First-principles data

1. silver (Fm-3m), In-Rh complex formed by replacing two Ag atoms with one In and one Rh, 108-site supercell, pair separation 4.13 Å, lattice-site separation 4.11 Å, 4 common host neighbors: DFT-r2SCAN shortest Rh-Ag distance 2.87 Å, displacement of Rh off the lattice site 0.01 Å